Computed values

At the PBEsol ΔSCF on r²SCAN geometries level, As at the O position in monoclinic HfO2 (charge -1, on the O site with 3 Hf at 2.04 to 2.14 Å, atom: Hf with 6 O at 2.05 to 2.35 Å and 1 As at 2.44 Å, 2.4 Å from the defect) (remark: such values missed their lab check, which had only other elements; the frozen core may make Hf's shifts 10 to 20% too large) shows a binding-energy shift of the Hf 4f photoemission peak from its position in the defect-free material of -0.89 eV.
At the r²SCAN ΔSCF level, a Hf atom (bonded to 7 O at 2.04 to 2.27 Å; bonded to the added O; 3.2 Å into the amorphous HfO2 from the electrode's outer plane) at interstitial O (1.5 Å into the amorphous HfO2 from the electrode's outer plane) in a stack of TiN(001)/amorphous HfO2/TiN(001) with an excess of 5.2 O atoms nm⁻² (remark: atoms' shifts narrowly missed their lab check; one small model of the interface; the stack has a lower, rebuilt form; includes a wider rearrangement of the stack; atoms move off their sites; the frozen core made Hf's shifts 21% too large in test molecules) shows a ΔE_B(Hf 4f) relative to the same atom in the defect-free system of -0.15 eV.
According to HSE06 ΔSCF, a Hf atom (bonded to 5 O at 2.04 to 2.17 Å and 1 Si at 2.79 Å; 2.1 Å from the defect's centre; 1.2 Å into the monoclinic HfO2 from the interface) at an O vacancy (charge 0; 0.5 Å into the monoclinic HfO2 from the interface) in a stack of monoclinic HfO2(001) on amorphous SiO2 (remark: atoms' shifts narrowly missed their lab check; one small model of the interface; the frozen core made Hf's shifts 21% too large in test molecules) has a ΔE_B(Hf 4f) relative to the same atom in the defect-free system of -0.45 eV.
According to PBEsol ΔSCF on HSE06 geometries, a Hf atom (bonded to 6 O at 1.97 to 2.49 Å; 3.8 Å from the defect's centre; 0.5 Å into the amorphous HfO2 from the interface) at an O vacancy (charge 0; 4.1 Å into the amorphous HfO2 from the interface) in a stack of amorphous Al2O3 capped with amorphous HfO2 (remark: atoms' shifts narrowly missed their lab check; one small model of the interface; the frozen core made Hf's shifts 21% too large in test molecules) has a Hf 4f chemical shift from the average binding energy in the bulk-like region of the amorphous HfO2 in the absence of the defect of -0.43 eV, a Hf 4f initial-state shift with respect to the average binding energy in the interior of the amorphous HfO2 without the defect of 0.00 eV and a final-state relaxation component of the hafnium 4f photoemission shift from the average line inside the amorphous HfO2 before the defect is introduced of -0.43 eV.